With r2SCAN, we obtain for Sn3Hg3Se2Te4 (C2/m) (C2/m configuration, 33% heteroatomic pairs) a DOS within ~0.4 eV of E_F of 0.400 states/eV per atom and a total energy with respect to the Cm-ordered phase of 6.359 meV per atom.
With rev-vdW-DF2, we obtain for VSeS (R-3m) (in the TaSeS lattice) a DOS within ~0.4 eV of E_F of 0.714 states/eV per atom, a spin polarization ratio near the Fermi energy of 40.82 % and a largest on-site spin moment of 1.063 μ_B.